Computed values

We ran DD-PBE0 on HSE06 geometries on a C_O-Sr_Hf pair in m-HfO2 (charge -1, spin 1/2, on the O site with 3 Hf at a mean 2.08 Å, about C1 symmetry, nucleus: O with 1 C at 1.47 Å and 3 Hf at 2.19 to 2.24 Å, 1.47 Å from the atom with the most spin) and found that its ¹⁷O isotropic hyperfine coupling constant is -9.16 MHz, its axial component of the ¹⁷O hyperfine tensor, (A∥ − A_iso)/2 is -11.2 MHz, its ¹⁷O CQ is -7.05 MHz and its spin density integrated over the atom's Voronoi cell is 0.068 electrons.

When a N_O-Nb_Zr pair in monoclinic ZrO2 (charge +1, spin 1/2, on the O site with 3 Zr at a mean 2.09 Å, about C1 symmetry, nucleus: O with 3 Zr at 2.03 to 2.18 Å, 2.81 Å from the atom with the most spin) is calculated with DD-PBE0 on HSE06 geometries (remark: this charge is never the stable one), the ¹⁷O isotropic hyperfine coupling constant is -8.74 MHz, the axial component of the ¹⁷O hyperfine tensor, (A∥ − A_iso)/2 is -5.03 MHz, the ¹⁷O CQ is -0.80 MHz and the spin density integrated over the atom's Voronoi cell is 0.029 electrons.

We ran DD-PBE0 on HSE06 geometries on a Cu_Zn-Li_i pair in ZnO (charge +1, spin 1/2, about C1 symmetry, nucleus: O with 1 Cu at 1.87 Å and 3 Zn at 1.97 to 2.00 Å, 1.87 Å from the atom with the most spin) and found that its ¹⁷O isotropic hyperfine coupling constant is -9.49 MHz, its axial component of the ¹⁷O hyperfine tensor, (A∥ − A_iso)/2 is -11.3 MHz, its ¹⁷O CQ is -1.08 MHz and its spin density integrated over the atom's Voronoi cell is 0.060 electrons.

When Ga on Mg's site next to Li on Mg's site in MgO (space group Fm-3m) (charge +1, spin 1/2, about Cs symmetry, nucleus: O with 6 Mg at 2.07 to 2.13 Å, 2.94 Å from the atom with the most spin, mean of 2 alike) is calculated with PBEsol on HSE06 geometries (remark: HSE06, which gave the structure, may spread the hole too far), the ¹⁷O isotropic hyperfine coupling constant is -0.69 MHz, the axial component of the ¹⁷O hyperfine tensor, (A∥ − A_iso)/2 is -5.00 MHz, the ¹⁷O CQ is -0.61 MHz and the spin density integrated over the atom's Voronoi cell is 0.031 electrons.